At the DFT (PBEsol) level, NaMgAs (P4/nmm) ((001) biaxial strain, ε∥ = +2%, ε⊥ = 0) (remark: doubtful) shows a hole effective mass (harmonic mean over directions) of 0.238 m₀.
Experimentally, unstrained CdSe (P63mc) has a hole mass of 0.6 m_e (density-of-states). According to DFT (PBEsol), wurtzite CdSe ((0001) plane strained biaxially by -2%) has a hole effective mass (harmonic mean over directions) of 0.147 m₀, a strain energy of 6.151 meV per atom and an avg. in-plane stress (+ = tension) of -1.717 GPa.
At the DFT (PBE) level, Ga₂AlN₃ (I-4m2) shows a hole effective mass (harmonic mean over directions) of 0.470 m₀.
At the TASK level, rock-salt CsF (Fm-3m) (under 1 GPa pressure) shows a hole effective mass (harmonic mean over directions) of 1.878 m₀.
At the PBE+SOC level, InAlP₂ (P3m1) ((0001) plane strained biaxially by -0.8%) shows a hole effective mass (harmonic mean over directions) of 0.341 m₀.
At the DFT (PBE) level, Al₂AsSb (P-4m2) ((001) plane strained biaxially by +0.75%) shows a hole effective mass (harmonic mean over directions) of 0.196 m₀.
At the DFT (PBE) level, TiSnS₄ (I-4) shows a hole effective mass (harmonic mean over directions) of 1.065 m₀.
According to DFT (r2SCAN), rutile SnO2 (P42/mnm) (-2.4% biaxial strain in the (001) plane, other dimensions held) has a hole effective mass (harmonic mean over directions) of 1.344 m₀, a strain energy of 21.55 meV per atom and an avg. in-plane stress (+ = tension) of -12.18 GPa.
According to DFT (PBEsol), CuAu-ordered InGaP₂ (P-4m2) ((001) plane strained biaxially by +1%) has a hole effective mass (harmonic mean over directions) of 0.154 m₀, a G_Hill of 39.69 GPa, a Young's modulus (Voigt–Reuss–Hill average) of 100.4 GPa, an elastic stiffness coefficient c11 of 129.3 GPa and an elastic stiffness coefficient c12 of 29.52 GPa.
At the DFT (PBEsol) level, SrMg2N2 (P-3m1) (+1.6% biaxial strain in the (0001) plane, other dimensions held) shows a hole effective mass (harmonic mean over directions) of 0.405 m₀, a strain energy of 5.246 meV per atom and an avg. in-plane stress (+ = tension) of 3.650 GPa.
According to DFT (PBE), stishovite (SiO2) (P42/mnm) has a hole effective mass (harmonic mean over directions) of 1.276 m₀.
At the DFT (LDA) level, marcasite FeS₂ (under 5 GPa pressure) shows a hole effective mass (harmonic mean over directions) of 0.679 m₀.
According to DFT (r2SCAN), GaAlN2 (R3m) (+1.6% biaxial strain in the (0001) plane, other dimensions held) has a hole effective mass (harmonic mean over directions) of 0.498 m₀, a strain energy of 8.640 meV per atom and an avg. in-plane stress (+ = tension) of 7.914 GPa.
At the DFT (PBEsol) level, SrPbW₂O₈ (I-4) shows a hole effective mass (harmonic mean over directions) of 2.154 m₀, a G_Hill of 28.46 GPa, a Young's modulus (Voigt–Reuss–Hill average) of 75.59 GPa, a highest Γ-point phonon frequency of the simulation cell of 903.8 cm⁻¹, an energy relative to the composition-weighted average of PbWO₄ and SrWO₄ in their I41/a forms of -0.684 meV per atom and a Poisson's ratio νH in the Hill approximation of 0.328.
According to DFT (PBEsol), MgCN₂ (R-3m) has a hole effective mass (harmonic mean over directions) of 1.173 m₀.
According to DFT (PBEsol), cubic K₃Bi (with the lattice vectors of K₃Sb) (remark: doubtful) has a hole effective mass (harmonic mean over directions) of 0.248 m₀.
According to DFT (r2SCAN), CaCN₂ (R-3m) (under 4 GPa pressure) has a hole effective mass (harmonic mean over directions) of 0.825 m₀.
At the rSCAN level, B3 BeSe ((001) plane strained biaxially by -0.75%) shows a hole effective mass (harmonic mean over directions) of 0.367 m₀, a strain energy of 0.967 meV per atom and an avg. in-plane stress (+ = tension) of -1.138 GPa.
According to DFT (PBEsol), In₃GaAs₄ (P-4m2) (with the lattice vectors of In₃GaP₄) (remark: doubtful: the gap is so narrow that the bands may be inverted) has a hole effective mass (harmonic mean over directions) of 0.055 m₀.
According to DFT (r2SCAN), rock-salt MgS (Fm-3m) has a hole effective mass (harmonic mean over directions) of 0.520 m₀.
At the DFT (PBEsol) level, half-Heusler LiZnP (under 12 GPa pressure) shows a hole effective mass (harmonic mean over directions) of 0.226 m₀.
At the MS2 level, NaTlO₂ (R-3m) (under 1.5 GPa pressure) shows a hole effective mass (harmonic mean over directions) of 1.088 m₀.
At the PBEsol+D3(BJ) level, GaAlSb₂ (P-4m2) ((001) plane strained biaxially by +2.4%) (remark: doubtful: the gap is so narrow that the bands may be inverted) shows a hole effective mass (harmonic mean over directions) of 0.084 m₀.
Measurements on unstrained InP (F-43m) find a hole mass of 0.4 m_e (298 K), a shear modulus of 33 GPa and a Young's modulus of 86 GPa. According to DFT (PBEsol), zinc-blende InP (-3% axial strain in the [001] direction) has a hole effective mass (harmonic mean over directions) of 0.102 m₀, a G_Hill of 32.00 GPa, a Young's modulus (Voigt–Reuss–Hill average) of 83.22 GPa, a strain energy of 4.020 meV per atom and a σ (uniaxial, tension positive) of -1.615 GPa.
At the DFT (PBEsol) level, smithsonite (ZnCO₃) (R-3c) shows a hole effective mass (harmonic mean over directions) of 1.660 m₀, a G_Hill of 55.32 GPa, a Young's modulus (Voigt–Reuss–Hill average) of 145.5 GPa, an elastic stiffness coefficient c11 of 258.1 GPa and an elastic stiffness coefficient c12 of 116.7 GPa.
According to DFT (LDA), Pb₂MoWO₈ (I-4) has a hole effective mass (harmonic mean over directions) of 1.271 m₀, a G_Hill of 27.73 GPa, a Young's modulus (Voigt–Reuss–Hill average) of 75.00 GPa, a highest Γ-point phonon frequency of the simulation cell of 900.5 cm⁻¹, an energy relative to the composition-weighted average of PbWO₄ and PbMoO₄ in their I41/a forms of 0.231 meV per atom and a Poisson's ratio νH in the Hill approximation of 0.352.
At the mBJ level, zinc-blende SiGe (under 1.5 GPa pressure) shows a hole effective mass (harmonic mean over directions) of 0.193 m₀.
At the DFT (PBE) level, rock-salt NaF (under 1.5 GPa pressure) shows a hole effective mass (harmonic mean over directions) of 2.361 m₀.
At the PBE+D3(BJ) level, MgGeO₃ (R-3c) (remark: doubtful) shows a hole effective mass (harmonic mean over directions) of 0.866 m₀.
According to MS2, half-Heusler TiNiSn (F-43m) (at 5 GPa) has a hole effective mass (harmonic mean over directions) of 0.868 m₀.
At the PBE+D4 level, Ca3NSb (Pm-3m) (-2% biaxial strain in the (111) plane) (remark: doubtful: the gap is so narrow that the bands may be inverted) shows a hole effective mass (harmonic mean over directions) of 0.124 m₀.
At the PBE+D3 level, 2H-SnS₂ ((0001) plane strained biaxially by +1%) shows a hole effective mass (harmonic mean over directions) of 0.407 m₀, a strain energy of 1.962 meV per atom and an avg. in-plane stress (+ = tension) of 1.330 GPa.